Simulation summary

amorphous GaZnO_x (Ga/Zn = 1/2), Zn atom (bonded to 4 O at 1.90 to 2.04 Å), defect-free, quenched sample 4 by HSE06 on r2SCAN geometries (remark: such values missed their lab check; a learned potential made the glass; the sign means little, as η is near 1) → nuclear quadrupole coupling constant C_Q of ⁶⁷Zn 24.9 MHz